Calculated properties

We ran PBEsol ΔSCF on r²SCAN+rVV10 geometries on a surface O atom (bonded to Si, and to B of the adsorbate; 0.5 Å below the adsorbate-free surface's top heavy atom; one of 2 alike) beside the adsorbed product of the step O-H* + O-B(OH)2* → (O)2B(OH)* + H2O (earlier: BCl3 binds at O-H and loses Cl as HCl, then H2O replaces the grafted group's Cl with OH, releasing HCl (twice)) on a-SiO$_{2}$ (4.1 OH/nm²) (coverage 0.69 × 10¹⁴ cm⁻²) (remark: its lab check passed, but had no case like this; one small patch, and a learned potential made the glass; the surface is metastable, as it has a lower form; the product may have lower forms) and found that its O 1s BE (vs. E$_{vac}$ of the adsorbate-free surface, one-point calibration to experiment) is 538.57 eV and its binding energy offset of the oxygen 1s photoemission peak from the substrate's own peak is 0.41 eV.
When a surface O atom (bonded to 2 Hf, and to Ti of the adsorbate; 0.2 Å above the adsorbate-free surface's top heavy atom) beside reacted TiI4 (split into I3Ti (on Hf and O) and I (on Hf)) on clean m-HfO$_{2}$($\bar{1}$11) (coverage 0.76 × 10¹⁴ cm⁻²) is calculated with PBEsol ΔSCF on r²SCAN+rVV10 geometries (remark: its lab check passed, but had no case like this; other products may be lower), the O 1s BE (vs. E$_{vac}$ of the adsorbate-free surface, one-point calibration to experiment) is 536.25 eV and the binding energy offset of the oxygen 1s photoemission peak from the substrate's own peak is 0.60 eV.